Computed values

Task: estimate the PET-OMAD-S (machine-learned potential) result for tin carbide (SnC) (space group P6_3mc, no. 186).
Answer: formation energy from the elements 0.76 eV/atom